When the B_Si defect in 4H-carborundum [P6_3mc] (h configuration on the Si sublattice, M(q = 0) = 1 μ_B, M(q = -1) = 0 μ_B) is calculated with HISS (remark: from an extrapolated curve; such values missed their lab check), the Franck–Condon relaxation energy in charge state 0 after a vertical transition from charge state -1 is 1.03 eV and the Huang–Rhys factor in charge state 0, starting from the geometry of charge state -1 is 20.
We ran HISS on the V_Hf defect in HfZrO4 (hafnium zirconate) [Pc] (spin magnetic moments of 0 and 1 μB in charge states 0 and -1, respectively) (remark: the same atoms are lower as another defect; a lower electronic state was found; such values missed their lab check) and found that its Franck–Condon relaxation energy in charge state 0 after a vertical transition from charge state -1 is 3.05 eV and its Franck–Condon relaxation energy in charge state -1 after a vertical transition from charge state 0 is 4.38 eV.
We ran HISS on Ir on C's site in C [Fd-3m] (net spin 0 μB at charge +1 and 1 μB at charge 0) (remark: such values missed their lab check) and found that its Franck–Condon relaxation energy in charge state +1 after a vertical transition from charge state 0 is 0.35 eV, its Huang–Rhys factor in charge state +1, starting from the geometry of charge state 0 is 11, its energy of the effective phonon mode at charge +1, 1D configuration coordinate for the +1/0 transition is 31 meV, its Franck–Condon relaxation energy in charge state 0 after a vertical transition from charge state +1 is 0.31 eV, its Huang–Rhys factor in charge state 0, starting from the geometry of charge state +1 is 11 and its energy of the effective phonon mode at charge 0, 1D configuration coordinate for the +1/0 transition is 29 meV.
When the N_i defect in c-diindium trioxide (spin magnetic moments of 2 and 1 μB in charge states +1 and 0, respectively) is calculated with DFT-r2SCAN (remark: from an extrapolated curve; such values missed their lab check), the Franck–Condon relaxation energy in charge state 0 after a vertical transition from charge state +1 is 1.10 eV and the Huang–Rhys factor in charge state 0, starting from the geometry of charge state +1 is 27.
When the W_Hf–V_Hf complex in baddeleyite-type hafnium(IV) oxide (spin magnetic moments of 0 and 1 μB in charge states -2 and -3, respectively) is calculated with DD-r²SCAN (remark: such values missed their lab check), the Franck–Condon relaxation energy in charge state -2 after a vertical transition from charge state -3 is 1.03 eV, the Huang–Rhys factor in charge state -2, starting from the geometry of charge state -3 is 21, the energy of the effective phonon mode at charge -2, 1D configuration coordinate for the -2/-3 transition is 42 meV, the Franck–Condon relaxation energy in charge state -3 after a vertical transition from charge state -2 is 0.99 eV, the Huang–Rhys factor in charge state -3, starting from the geometry of charge state -2 is 21 and the energy of the effective phonon mode at charge -3, 1D configuration coordinate for the -2/-3 transition is 42 meV.
When O on N's site next to interstitial H in wurtzite GaN [P63mc] (net spin 0 μB at charge +2 and 1 μB at charge +1, in a metastable form at charge +2) is calculated with HISS (remark: one charge is never the lowest (negative U); the pair isn't bound at some charges; such values missed their lab check), the Franck–Condon relaxation energy in charge state +2 after a vertical transition from charge state +1 is 1.29 eV, the Huang–Rhys factor in charge state +2, starting from the geometry of charge state +1 is 46, the energy of the effective phonon mode at charge +2, 1D configuration coordinate for the +2/+1 transition is 26 meV, the energy of the effective phonon mode at charge +1, 1D configuration coordinate for the +2/+1 transition is 28 meV and the photoluminescence linewidth at 0 K for recombination of a valence-band hole with the defect in charge state +1 is 0.45 eV.
We ran DFT-r2SCAN on the Pd_Ga defect in β-gallium sesquioxide (at the Ga site with 6 O neighbors (average distance 2.00 Å), spin moment 1 μB in the 0 charge state and 2 μB in the -1 charge state) (remark: such values missed their lab check) and found that its Franck–Condon relaxation energy in charge state 0 after a vertical transition from charge state -1 is 1.07 eV, its Huang–Rhys factor in charge state 0, starting from the geometry of charge state -1 is 20, its energy of the effective phonon mode at charge 0, 1D configuration coordinate for the 0/-1 transition is 46 meV, its Franck–Condon relaxation energy in charge state -1 after a vertical transition from charge state 0 is 1.14 eV, its Huang–Rhys factor in charge state -1, starting from the geometry of charge state 0 is 24 and its energy of the effective phonon mode at charge -1, 1D configuration coordinate for the 0/-1 transition is 42 meV.
When the Mg_Al–V_Al complex in w-aluminium nitride (spin magnetic moments of 2 and 3 μB in charge states 0 and -1, respectively) is calculated with DD-r²SCAN (remark: the spin is unsure; may be a broken-symmetry spin state; such values missed their lab check), the Franck–Condon relaxation energy in charge state 0 after a vertical transition from charge state -1 is 0.73 eV, the Huang–Rhys factor in charge state 0, starting from the geometry of charge state -1 is 11, the energy of the effective phonon mode at charge 0, 1D configuration coordinate for the 0/-1 transition is 55 meV, the Franck–Condon relaxation energy in charge state -1 after a vertical transition from charge state 0 is 0.54 eV, the Huang–Rhys factor in charge state -1, starting from the geometry of charge state 0 is 8.3 and the energy of the effective phonon mode at charge -1, 1D configuration coordinate for the 0/-1 transition is 51 meV.
When the S_Si–Se_Si complex in c-elemental silicon (spin magnetic moments of 1 and 0 μB in charge states +1 and 0, respectively) is calculated with DFT-HSE06 (remark: depends on the cell's size; such values missed their lab check), the Franck–Condon relaxation energy in charge state +1 after a vertical transition from charge state 0 is 0.01 eV, the Huang–Rhys factor in charge state +1, starting from the geometry of charge state 0 is 0.62, the energy of the effective phonon mode at charge +1, 1D configuration coordinate for the +1/0 transition is 23 meV, the Franck–Condon relaxation energy in charge state 0 after a vertical transition from charge state +1 is 0.01 eV, the Huang–Rhys factor in charge state 0, starting from the geometry of charge state +1 is 0.60 and the energy of the effective phonon mode at charge 0, 1D configuration coordinate for the +1/0 transition is 22 meV.
When C on Al's site next to a vacancy of O in α-Al2O3 [R-3c] (net spin 0 μB at charge +3 and 1 μB at charge +2, in a metastable form at charge +2) is calculated with DFT-HSE06 (remark: it has rearranged away from the named sites; one charge is never the lowest (negative U); an unsure charge correction; such values missed their lab check), the Franck–Condon relaxation energy in charge state +3 after a vertical transition from charge state +2 is 1.76 eV, the Huang–Rhys factor in charge state +3, starting from the geometry of charge state +2 is 28, the energy of the effective phonon mode at charge +3, 1D configuration coordinate for the +3/+2 transition is 57 meV, the Franck–Condon relaxation energy in charge state +2 after a vertical transition from charge state +3 is 1.70 eV, the Huang–Rhys factor in charge state +2, starting from the geometry of charge state +3 is 27 and the energy of the effective phonon mode at charge +2, 1D configuration coordinate for the +3/+2 transition is 57 meV.